optB88-vdW predicts that Mg$_{4}$ZrNb$_{3}$N$_{8}$ (space group R-3m) has a density of states within about 0.4 eV of the Fermi level of 0.289 states/eV per atom.
r²SCAN predicts that Ag3Sn (space group I4/mmm) has a density of states within about 0.4 eV of the Fermi level of 0.267 states/eV per atom.
r²SCAN predicts that TaNb$_{5}$V$_{2}$C$_{4}$ (space group Pm) has a density of states within about 0.4 eV of the Fermi level of 0.425 states/eV per atom.
HSE12s gives Cl at the S position (site 2 of 3) in Sc$_{5}$GeS$_{5}$ (space group C2/m) (1 in 20) a density of states within about 0.4 eV of the Fermi level of 0.209 states/eV per atom.
HSE06 gives Ag$_{3}$CuZn$_{12}$ (space group P4/mmm) a density of states within about 0.4 eV of the Fermi level of 0.243 states/eV per atom.
LDA gives a neutral Zn-on-Zr antisite in ScZrZn2 (space group P4/mmm) (32-atom cell) a density of states within about 0.4 eV of the Fermi level of 0.803 states/eV per atom.
GGA-PBEsol gives a neutral Ti vacancy in TiRuAl5 (space group P4/mmm) (28-atom cell) a density of states within about 0.4 eV of the Fermi level of 0.395 states/eV per atom.
HSE06 gives a neutral interstitial C atom in Pd$_{3}$AgZn (space group C2/m) (30-atom cell) a density of states within about 0.4 eV of the Fermi level of 0.259 states/eV per atom.